At the DFT-r2SCAN level, LaAuCo2 [R3m] shows an average DOS within approximately ±0.2 eV of the Fermi level of 0.479 states/eV per atom, a mean Fermi velocity ⟨vF⟩ of 3.269 10⁵ m/s, a degree of spin polarisation around EF of -30.12 % and a maximum local spin moment of 1.835 μ_B.

At the DFT-PBEsol level, TiW2C2 [Immm] (on the lattice of TiV2C2) shows an average DOS within approximately ±0.2 eV of the Fermi level of 0.527 states/eV per atom, a free-carrier plasma energy averaged over all directions of 5.181 eV and a direction-averaged ρλ of 9.037 10⁻¹⁶ Ω m².

According to DFT-r2SCAN, Sn2PbSi [P3m1] (under 1.5 GPa) has an average DOS within approximately ±0.2 eV of the Fermi level of 0.173 states/eV per atom.

According to DFT-r2SCAN, EuAgSeF [P4/nmm] has an average DOS within approximately ±0.2 eV of the Fermi level of 2.292 states/eV per atom, a degree of spin polarisation around EF of 99.28 % and a maximum local spin moment of 6.801 μ_B.

At the HSE06+D3(BJ) level, Hf2Se3Te [P3m1] (uniaxial [1-100] strain of -0.75%) shows an average DOS within approximately ±0.2 eV of the Fermi level of 0.118 states/eV per atom, a total energy per atom referenced to zero strain of 0.439 meV per atom and a stress along the uniaxial loading direction (positive for tension) of -0.826 GPa.

According to DFT-r2SCAN, ZrNbWPd [Immm] ([010] axis strained by +2%, remaining dimensions unchanged) has an average DOS within approximately ±0.2 eV of the Fermi level of 0.817 states/eV per atom, a total energy per atom referenced to zero strain of 5.037 meV per atom and a stress along the uniaxial loading direction (positive for tension) of 4.351 GPa.

According to v2-sregTM, CoAuIn3 [P3m1] (under 9 GPa) has an average DOS within approximately ±0.2 eV of the Fermi level of 0.324 states/eV per atom.

At the DFT-r2SCAN level, La2PdZnAs2O2 [P-4m2] (+2.4% biaxial strain in the (110) plane, other dimensions held) shows an average DOS within approximately ±0.2 eV of the Fermi level of 0.458 states/eV per atom, a total energy per atom referenced to zero strain of 11.41 meV per atom and an average in-plane stress (tensile positive) of 3.841 GPa.

According to DFT-PBEsol, InSb [I4/m] has an average DOS within approximately ±0.2 eV of the Fermi level of 0.493 states/eV per atom.

According to HISS, Nb2CrMn [Fm-3m] has an average DOS within approximately ±0.2 eV of the Fermi level of 0.488 states/eV per atom and a mean Fermi velocity ⟨vF⟩ of 5.983 10⁵ m/s.

According to mBEEF, CaPdAlSi2 [I-4m2] has an average DOS within approximately ±0.2 eV of the Fermi level of 0.211 states/eV per atom.

At the DFT-HSE06 level, MgTiPdIn [P4mm] shows an average DOS within approximately ±0.2 eV of the Fermi level of 0.419 states/eV per atom.

At the vdW-DF3-opt1 level, Nb4Cr [R-3m] shows an average DOS within approximately ±0.2 eV of the Fermi level of 1.157 states/eV per atom.

At the DFT (LDA) level, Hf3TaPd2 [P4mm] (using the Hf3ZrPd2 cell parameters) (remark: doubtful: the result may owe much to the strain of another method's geometry) shows an average DOS within approximately ±0.2 eV of the Fermi level of 0.677 states/eV per atom.

According to DFT-HSE06, Mg2TeH2 [I4/mmm] has an average DOS within approximately ±0.2 eV of the Fermi level of 0.091 states/eV per atom.

At the DFT (LDA) level, Ti2Hf3CN4 [P-6m2] shows an average DOS within approximately ±0.2 eV of the Fermi level of 0.731 states/eV per atom.

At the DFT-PBEsol level, Ag2PbTe3 [Imm2] shows an average DOS within approximately ±0.2 eV of the Fermi level of 0.406 states/eV per atom, a VRH shear modulus G of 9.86 GPa, an E_Hill of 27.48 GPa, a Poisson's ratio (Voigt–Reuss–Hill average) of 0.394, a longitudinal sound speed in the polycrystalline material of 2.901 km/s and an isotropic aggregate VS of 1.215 km/s.

According to AM05, Nb2MoCu [P4/mmm] has an average DOS within approximately ±0.2 eV of the Fermi level of 0.815 states/eV per atom and a mean Fermi velocity ⟨vF⟩ of 3.425 10⁵ m/s.

At the DFT-HSE06 level, Nb2Pd3 [Immm] (uniaxial [010] strain of -3%) shows an average DOS within approximately ±0.2 eV of the Fermi level of 0.550 states/eV per atom, a total energy per atom referenced to zero strain of 7.092 meV per atom and a stress along the uniaxial loading direction (positive for tension) of -4.824 GPa.

At the DFT-r2SCAN level, NiAgIn [Imma] shows an average DOS within approximately ±0.2 eV of the Fermi level of 0.428 states/eV per atom, a free-carrier plasma energy averaged over all directions of 3.408 eV and a direction-averaged ρλ of 21.95 10⁻¹⁶ Ω m².

At the rVV10 level, Y2Sc2CAs2 [I4/mmm] (using the Y2Sc2CSb2 cell parameters) shows an average DOS within approximately ±0.2 eV of the Fermi level of 1.030 states/eV per atom.

At the HISS level, NbTiMo4 [P3m1] (remark: doubtful: the average over energy may be far from the value at the Fermi level itself, and can even change the other way) shows an average DOS within approximately ±0.2 eV of the Fermi level of 0.712 states/eV per atom.

At the DFT (LDA) level, Ca2Cu2SiGe [P-6m2] (using the Ca2Zn2SiGe cell parameters) shows an average DOS within approximately ±0.2 eV of the Fermi level of 0.765 states/eV per atom.

At the DFT-HSE06 level, HfAu [P4/nmm] (using the TaAu cell parameters) shows an average DOS within approximately ±0.2 eV of the Fermi level of 0.428 states/eV per atom.